DFT results

When a recoiling W atom in WS2 (2H polytype, bonded to 6 S, 150-atom cell at 0 K, at r2SCAN+rVV10's lattice, kicked along [-1 0.52 0.48 0.11], 36° from pointing at a bonded neighbour, on a line that passes 0.9 Å from the W atom 3.0 Å ahead, one trajectory after a recoil of 35.7 eV) is calculated with r2SCAN molecular dynamics, the ΔE_pot at 1056.52 fs (relative to the pristine crystal) is 16.70 eV.
When a knocked-on aluminum atom in AlSb (aluminium antimonide) in F-43m (individual trajectory, 144-atom cell, T = 0 K, struck atom bound to 4 Sb atoms and given 14.3 eV of kinetic energy, directed about 3° from [100] and 53° from the direction of a bonding partner, Sb atom 4.7 Å forward along the recoil axis at a lateral offset of 2.0 Å) is calculated with r2SCAN molecular dynamics, the ΔE_pot at 3.35 fs (relative to the pristine crystal) is 0.45 eV, the ΔE_pot at 5.62 fs (relative to the pristine crystal) is 1.20 eV, the ΔE_pot at 7.97 fs (relative to the pristine crystal) is 2.17 eV, the ΔE_pot at 11.68 fs (relative to the pristine crystal) is 3.68 eV, the ΔE_pot at 17.02 fs (relative to the pristine crystal) is 4.85 eV and the ΔE_pot at 24.03 fs (relative to the pristine crystal) is 4.54 eV.
We ran r2SCAN molecular dynamics on a knocked-on molybdenum atom in MoS₂ (moly disulfide) (2H, bonded to 6 S, 150-atom periodic cell, 0 K, lattice optimised with r2SCAN+rVV10, four-index PKA direction [1 -0.71 -0.29 -0.73], 24° from the closest bond, path 1.0 Å from the S atom lying 2.2 Å ahead, E_R = 20.6 eV (single run)) and found that its ΔE_pot at 764.65 fs (relative to the pristine crystal) is 11.59 eV.
When a knocked-on indium atom in ordered In₀.₅Ga₀.₅As (CuAu-ordered zinc-blende lattice, recoiling atom coordinated by 4 As, 144-atom supercell at 0 K, launched along [-0.48 -0.73 1] (14° from the nearest bonded neighbour), 0.6 Å impact parameter on the As atom 2.5 Å ahead, one trajectory, recoil energy 10.9 eV) is calculated with HSE06 on r2SCAN geometries (remark: not checked against measurements), the maximum potential energy along the trajectory relative to the perfect crystal is 9.46 eV.
When a recoiling Sb atom in GaSb in F-43m (bonded to 4 Ga, 144-atom cell at 0 K, kicked along [1 0.08 0.09], 55° from pointing at a bonded neighbour, on a line that passes 1.6 Å from the Ga atom 4.8 Å ahead, one trajectory after a recoil of 13.1 eV) is calculated with PBEsol on r2SCAN geometries (remark: not checked against measurements), the maximum potential energy along the trajectory relative to the perfect crystal is 9.31 eV.
We ran PBEsol on r2SCAN geometries on a recoiling Se atom in WSe2 (2H polytype, bonded to 3 W, 150-atom cell at 0 K, at r2SCAN+rVV10's lattice, kicked about 3° off [0001], 47° from pointing at a bonded neighbour, on a line that passes 0.2 Å from the Se atom 3.3 Å ahead, one trajectory after a recoil of 42.8 eV) (remark: not checked against measurements) and found that its maximum potential energy along the trajectory relative to the perfect crystal is 30.56 eV.
When a knocked-on indium atom in InP (indium monophosphide) in F-43m (144-atom simulation box at 0 K, individual trajectory at recoil energy 15.7 eV, 4 bonded P neighbours, impulse along [0.27 -0.77 1] at 48° to the direction towards one of them, In atom 4.0 Å forward along the recoil axis and 1.0 Å off it) is calculated with HSE06 on r2SCAN geometries (remark: not checked against measurements), the maximum potential energy along the trajectory relative to the perfect crystal is 12.32 eV.
We ran HSE06 on r2SCAN geometries on a knocked-on silicon atom in SiO₂ (silicon(IV) oxide) (alpha-quartz phase, 4 bonds to oxygen, simulation cell of 180 atoms at 0 K, initial velocity roughly 3° from [0001] and 42° from head-on to a bonded neighbour, O atom 4.3 Å forward along that line and 0.9 Å off it, one run with recoil energy 46.9 eV) (remark: not checked against measurements) and found that its maximum potential energy along the trajectory relative to the perfect crystal is 37.44 eV.